First-principles data

When F_O in magnesium oxide (#225) (charge state +1) is calculated with HSE, the shortest F–Mg distance around F (×6) is 2.20 angstrom and the force constant k of the F–Mg stretch (6 nearest Mg atoms) is -0.4 eV/Å².